Calculated properties

[r2SCAN] SiGe (space group Pm): calculated band gap = 0.54 eV [lab value: Si0.5Ge0.5 (alloy, amorphous): optical gap = 1.43 eV (film, hydrogenated a-Si,Ge:H, about 50 at.% Ge, magnetron sputtered, Tauc plot)]
[r2SCAN] TaMo₂ (space group P-3m1, No. 164): average DOS within approximately ±0.2 eV of the Fermi level = 0.490 states/eV per atom, mean Fermi velocity ⟨vF⟩ = 7.300 10⁵ m/s